Within TM, MoCuAl2 (space group No. 123) is found to have a density of states within about 0.2 eV of the Fermi level of 0.478 states/eV per atom, a mean Fermi velocity of 4.047 10⁵ m/s, a spin polarisation near the Fermi level of 27.44 % and a largest spin moment on one atom of 0.411 μB.
MgZr2C (space group No. 160) (constrained to the MgTi2C lattice) was studied in PBEsol, where its density of states within about 0.2 eV of the Fermi level equals 0.717 states/eV per atom, its mean Fermi velocity equals 2.929 10⁵ m/s, its Drude plasma energy (mean over directions) equals 3.630 eV, its Drude plasma energy (in the basal plane) equals 3.831 eV, its Drude plasma energy (along c) equals 3.192 eV and its resistivity times mean free path, ρλ (mean over directions) equals 13.47 10⁻¹⁶ Ω m².
HfZrSe3Te (space group No. 156) was studied in LDA+SOC, where its density of states within about 0.2 eV of the Fermi level equals 0.216 states/eV per atom.
Within LDA, HfMoS3Te (space group P3m1) is found to have a density of states within about 0.2 eV of the Fermi level of 0.324 states/eV per atom.
Cu4Ni (space group C2/m) was studied in rev-vdW-DF2, where its density of states within about 0.2 eV of the Fermi level equals 0.420 states/eV per atom.
Within WC, NbWMo4 (space group No. 35) is found to have a density of states within about 0.2 eV of the Fermi level of 0.511 states/eV per atom.
Within AM05, Zr2ZnIn (space group No. 65) is found to have a density of states within about 0.2 eV of the Fermi level of 0.753 states/eV per atom and a mean Fermi velocity of 3.366 10⁵ m/s.
Within LDA, Co3Si (space group No. 194) (+3% biaxial strain parallel to (10-10), zero out-of-plane strain) is found to have a density of states within about 0.2 eV of the Fermi level of 1.237 states/eV per atom, an energy relative to the unstrained cell of 34.54 meV/atom and a mean in-plane stress, positive in tension of 17.76 GPa.
CaGa4 (space group No. 139) was studied in r2SCAN+D3(BJ), where its density of states within about 0.2 eV of the Fermi level equals 0.175 states/eV per atom.
Within LDA, TiMnTe4 (space group No. 164) (+0.75% shear deformation between [11-20] and [0001]) is found to have a density of states within about 0.2 eV of the Fermi level of 0.605 states/eV per atom, a spin polarisation near the Fermi level of -9.87 %, a largest spin moment on one atom of 3.228 μB, an energy relative to the unstrained cell of 0.071 meV/atom and a shear stress of 0.146 GPa.
Within LDA, iron metagermanate (space group No. 51) is found to have a density of states within about 0.2 eV of the Fermi level of 0.752 states/eV per atom, a spin polarisation near the Fermi level of -87.91 % and a largest spin moment on one atom of 3.549 μB.
Within HSE06, Ga3B2P3Sb2 (space group No. 160) (+0.5% (0001) biaxial strain) is found to have a density of states within about 0.2 eV of the Fermi level of 0.072 states/eV per atom, an energy relative to the unstrained cell of 0.591 meV/atom and a mean in-plane stress, positive in tension of 0.946 GPa.
CaCo2SiSb (space group No. 107) was studied in PBEsol, where its density of states within about 0.2 eV of the Fermi level equals 0.624 states/eV per atom, its shear modulus (Hill average) equals 58.50 GPa, its Young's modulus (Hill average) equals 147.2 GPa, its elastic constant C11 equals 179.5 GPa, its elastic constant C12 equals 58.59 GPa and its elastic constant C13 equals 74.90 GPa.
Within PBEsol, CaScAg2Pb2 (space group No. 164) (constrained to the CaScCu2Pb2 lattice) is found to have a density of states within about 0.2 eV of the Fermi level of 0.453 states/eV per atom.
Within PBEsol, B19 VPt (space group No. 51) (uniaxial strain ∥ [010]: +1.6%, transverse dimensions constant) is found to have a density of states within about 0.2 eV of the Fermi level of 0.985 states/eV per atom, a mean Fermi velocity of 3.094 10⁵ m/s, an energy relative to the unstrained cell of 5.872 meV/atom and a uniaxial stress, positive in tension of 8.262 GPa.
Within HSE06, ordered Sn0.25Ge0.75 (space group No. 160) (+0.5% (0001) biaxial strain) is found to have a density of states within about 0.2 eV of the Fermi level of 0.019 states/eV per atom.